{"formula": "RuGaO4", "sg": "P2_1/c", "xc": "rMS-RPBEl", "remark": "doubtful: it includes the strain energy of another functional's geometry", "formation energy per atom [eV per atom]": -1.06}
{"formula": "Ba6Mo3O14", "sg": "P3", "xc": "DFT (LDA)", "remark": "doubtful: it includes the strain energy of another functional's geometry", "formation energy per atom [eV per atom]": -2.89}
{"formula": "FeCu2Al4", "sg": "R3m", "xc": "MACE-MPA-0 (machine-learned potential)", "formation energy per atom [eV per atom]": -0.25}
{"formula": "SrMn2N3", "sg": "Cmcm", "xc": "DFT (LDA)", "remark": "doubtful: it includes the strain energy of another functional's geometry", "formation energy per atom [eV per atom]": -1.01}
{"formula": "Sn2Cd6Se6TeS", "sg": "Imm2", "xc": "BLYP", "remark": "doubtful: it includes the strain energy of another functional's geometry", "formation energy per atom [eV per atom]": -0.44}
{"formula": "Ta2Nb4As3Bi3", "sg": "Cm", "xc": "DFT-PBEsol", "formation energy per atom [eV per atom]": -0.14}
{"formula": "Tl2NaLaF6", "sg": "I4/m", "xc": "DFT (LDA)", "remark": "doubtful: it includes the strain energy of another functional's geometry", "formation energy per atom [eV per atom]": -2.92}
{"formula": "C12H14N4O6Cd", "sg": "P-1", "xc": "DFT-r2SCAN", "remark": "doubtful: it includes the strain energy of another functional's geometry", "formation energy per atom [eV per atom]": -0.44}
{"formula": "ordered GeS0.2Te0.8", "sg": "R-3m", "xc": "WC", "remark": "doubtful: it includes the strain energy of another functional's geometry", "formation energy per atom [eV per atom]": -0.17}
{"formula": "LuNbN2", "sg": "P6_3/mmc", "xc": "DFT-HSE06", "remark": "doubtful: it includes the strain energy of another functional's geometry", "formation energy per atom [eV per atom]": -1.66}
{"formula": "Ti4CoAg3", "sg": "P4/mmm", "xc": "PET-OMat-S (machine-learned potential)", "formation energy per atom [eV per atom]": -0.04}
{"formula": "Ni2CuSn4", "sg": "R-3m", "xc": "DFT-PBEsol", "formation energy per atom [eV per atom]": -0.22}
{"formula": "TaCu2", "sg": "Fd-3m", "xc": "OFR2", "formation energy per atom [eV per atom]": 0.14}
{"formula": "La2RuAlO6", "sg": "R-3", "xc": "DFT-r2SCAN", "formation energy per atom [eV per atom]": -3.03}
{"formula": "HfPt3Se6Te2", "sg": "P3m1", "xc": "r²SCAN+D3(BJ)", "formation energy per atom [eV per atom]": -0.70}
{"formula": "NbPtAg3Pd", "sg": "P1", "xc": "DFT-PBEsol", "formation energy per atom [eV per atom]": -0.10}
{"formula": "Na3LuCl6", "sg": "R3", "xc": "DFT-r2SCAN", "formation energy per atom [eV per atom]": -2.30}
{"formula": "V2PdSi2", "sg": "P4/mbm", "xc": "DFT-r2SCAN", "formation energy per atom [eV per atom]": -0.46}
{"formula": "Sn4CSi3", "sg": "Amm2", "xc": "TPSS", "remark": "doubtful: it includes the strain energy of another functional's geometry", "formation energy per atom [eV per atom]": 0.38}
{"formula": "ZrNiGa", "sg": "P6_3/mmc", "xc": "PET-OMat-S (machine-learned potential)", "formation energy per atom [eV per atom]": -0.58}
{"formula": "Hf7TiC2N2", "sg": "Pmm2", "xc": "DFT (LDA)", "remark": "doubtful: it includes the strain energy of another functional's geometry", "formation energy per atom [eV per atom]": -1.09}
{"formula": "LiTePSe", "sg": "R3m", "xc": "RPA@r²SCAN", "formation energy per atom [eV per atom]": -0.25}
{"formula": "Co4Au", "sg": "I4/m", "case": "moments aligned ferromagnetically", "xc": "DFT-r2SCAN", "formation energy per atom [eV per atom]": 0.13}
{"formula": "ZrSi6C3Ge4", "sg": "Cm", "xc": "DFT-r2SCAN", "remark": "doubtful: it includes the strain energy of another functional's geometry", "formation energy per atom [eV per atom]": 0.08}
{"formula": "Pt7Ir", "sg": "Fm-3m", "xc": "DFT-HSE06", "remark": "doubtful: it includes the strain energy of another functional's geometry", "formation energy per atom [eV per atom]": 0.04}
{"formula": "In4SbAs3Sn4S4", "sg": "R3m", "xc": "DFT-PBEsol", "formation energy per atom [eV per atom]": -0.21}
{"formula": "Pt2AgIn4", "sg": "R-3m", "xc": "optB88-vdW", "remark": "doubtful: it includes the strain energy of another functional's geometry", "formation energy per atom [eV per atom]": -0.32}
{"formula": "Cd2Mg4Se3S3", "sg": "P1", "xc": "DFT-r2SCAN", "formation energy per atom [eV per atom]": -1.30}
{"formula": "FeCo2Al3", "sg": "I4/mmm", "xc": "DFT (LDA)", "formation energy per atom [eV per atom]": -0.63}
{"formula": "Be4MgTe5", "sg": "I-4m2", "xc": "DFT-PBEsol", "formation energy per atom [eV per atom]": -0.41}
{"formula": "CsNaVF2Br4", "sg": "I-4m2", "xc": "DFT-HSE06", "formation energy per atom [eV per atom]": -1.97}
{"formula": "Ba2In2O5", "sg": "C2/m", "xc": "DFT-PBEsol", "formation energy per atom [eV per atom]": -2.11}